Simulation summary

Calculations on Ge–O bond cleavage in Ge(OH)3-OGe(OH)3 (a cluster model of GeO2) by HF2⁻ in aqueous solution (2 additional explicit water molecules, 1 M etchant, associative mechanism) with ωB97M-V/SMD//B3LYP-D4 (remark: this method missed its lab check) yield a Gibbs free energy barrier at 25 °C (largest rise from the reactants or any preceding minimum) of 13.4 kJ mol⁻¹ and a log10 of the Eyring rate constant per bond (s⁻¹) at 25 °C and 1 M etchant of 10.5.

With LC-ωPBE-D3(BJ)/SMD//B3LYP-D4, we obtain for Si–Ge bond oxidation in SiH2(GeH3)-GeH3 (SiGe cluster model) by aqueous H2O2 (stepwise oxidative pathway, 1 M etchant, 2 added explicit waters) (remark: this method missed its lab check; ωB97M-V's barriers for Ge and SiGe are far above those from measured etch rates) a Gibbs free energy barrier at 25 °C (largest rise from the reactants or any preceding minimum) of 149.6 kJ mol⁻¹ and a log10 of the Eyring rate constant per bond (s⁻¹) at 25 °C and 1 M etchant of -13.4.